Within TM, Sn₃Pt₂ in P6₃/mmc is found to have an average DOS within approximately ±0.4 eV of the Fermi level of 0.324 states/eV per atom.
Ga at the Au position (site 2 of 4) in Sn₅Cu₂AgAu₄ in P3m1 (on 1 of 12 sublattice sites) was studied in DFT (r2SCAN), where its average DOS within approximately ±0.4 eV of the Fermi level equals 0.366 states/eV per atom.
InPdPtLa in P6̄m2 was studied in BLYP, where its average DOS within approximately ±0.4 eV of the Fermi level equals 0.494 states/eV per atom.
CuRhV₆ in Pm3̄ was studied in r2SCAN+rVV10, where its average DOS within approximately ±0.4 eV of the Fermi level equals 0.985 states/eV per atom.